Simulation summary

According to r2SCAN+rVV10, B1-phase Zn0.67Mg0.33O with Al occupying 8.33% of the cation sites and 4.17% of the cation sites vacant for charge compensation (σ = 0, single SQS configuration, Zn26Mg16Al4O48) has an ECN(Zn) of 5.8, a mean bond length at Zn sites of 2.113 Å, an ECN(Mg) of 5.9, a mean bond length at Mg sites of 2.092 Å, an ECN(Al) of 5.8 and a mean bond length at Al sites of 1.941 Å.